Crystal, Space group, System, Method, Remark, E_form [eV]
K₄Ag₂SbBi, "Amm2, no. 38", "neutral missing potassium atom (site 2 of 2), 32-atom cell, from the pure elements", r²SCAN, -, 1.8
Pb4Cd2Se3Te3, Cm, "neutral Te vacancy (site 3 of 3), 36-atom cell, from the pure elements", DFT-LDA, doubtful: it includes the strain energy of another functional's geometry, 2.1
W₂CoPt₄Cu, "P4/mmm, no. 123", "neutral platinum antisite on the tungsten site (next to 4 Cu and 8 Pt), 32-atom cell, from the pure elements", PET-OMat-S (machine-learned potential), -, -2.1
TiAl₆, "C2/m, no. 12", "neutral missing aluminum atom (next to 12 Al), 56-atom cell, Ti-rich", GGA-PBEsol, -, 0.8
MgLaCu, "P-62m, no. 189", "neutral missing lanthanum atom, 27-atom cell, from the pure elements", r2SCAN+SOC, doubtful: it includes the strain energy of another functional's geometry, 2.5
CdZn₇S₆Te₂, "P3m1, no. 156", "neutral missing sulfur atom (site 3 of 6), 48-atom cell, from the pure elements", GGA-PBEsol, -, 3.6
CdGa₂SiO₆, "P-3m1, no. 164", "neutral missing cadmium atom, 40-atom cell, from the pure elements", GGA-PBEsol, -, 3.9
BaAu₂GeSn, "P4/nmm, no. 129", "neutral barium self-interstitial, 30-atom cell, from the pure elements", GGA-PBEsol, -, 2.2
CdAl₂SnO₆, "R3, no. 146", "neutral missing tin atom, 40-atom cell, from the pure elements", r2SCAN+D3(BJ), -, 10.7
Hf3Zr3TaN8, R-3m, "neutral Hf vacancy, 30-atom cell, from the pure elements", GGA-PBEsol, -, 4.5
Sc5In3N8, Pmmm, "neutral Sc vacancy (site 2 of 2), 32-atom cell, from the pure elements", AM05, doubtful: it includes the strain energy of another functional's geometry, 9.1
CsRbTeF₆, "P3, no. 143", "neutral fluorine self-interstitial, 27-atom cell, from the pure elements", SevenNet-0 (machine-learned potential), -, -1.6
In₈P₃As₅, "R3m, no. 160", "neutral missing indium atom (site 5 of 8), 48-atom cell, from the pure elements", GGA-PBEsol, doubtful, 3.4
Y₆ZrO₁₂, "R-3, no. 148", "neutral missing oxygen atom (next to 3 Y and 1 Zr), 38-atom cell, from the pure elements", r2SCAN+D3(BJ), doubtful: it includes the strain energy of another functional's geometry, -0.3
BaPd2Al9, P6/mmm, "neutral Pd vacancy, 24-atom cell, from the pure elements", HSE, doubtful: it includes the strain energy of another functional's geometry, 2.4
NbW₄Mo₅, "P4/mmm, no. 123", "neutral missing niobium atom, 40-atom cell, from the pure elements", GGA-PBEsol, -, 4.3
Y₃AgGa₁₂, "P4/mmm, no. 123", "neutral missing yttrium atom (site 2 of 2), 32-atom cell, from the pure elements", GGA-PBEsol, -, 2.8
La₂Ni₂Zn, "Immm, no. 71", "neutral missing zinc atom, 30-atom cell, from the pure elements", r²SCAN, -, 1.6
Ca₄HfNb₃N₈, "R-3m, no. 166", "neutral missing niobium atom, 32-atom cell, from the pure elements", HSE, doubtful: it includes the strain energy of another functional's geometry, 5.7
Mg6ZnIn2, P-62m, "neutral Mg vacancy (12-fold site), 27-atom cell, from the pure elements", r2SCAN+D3(BJ), -, 1.0
WPt₆Ag, "P4/mmm, no. 123", "neutral missing platinum atom (next to 8 Pt and 4 W), 32-atom cell, from the pure elements", r²SCAN, -, 1.2
LaAl₃Ge₂, "P6₃/mmc, no. 194", "neutral aluminum antisite on the lanthanum site, 48-atom cell, from the pure elements", rev-vdW-DF2, doubtful: it includes the strain energy of another functional's geometry, 3.5
RbLi₂InCl₆, "R-3, no. 148", "neutral indium self-interstitial, 30-atom cell, from the pure elements", DFT-LDA, doubtful: it includes the strain energy of another functional's geometry, 0.9
TiSn3NbS10, P3m1, "neutral S vacancy (site 1 of 10), 45-atom cell, from the pure elements", DFT-LDA, doubtful: it includes the strain energy of another functional's geometry, 1.8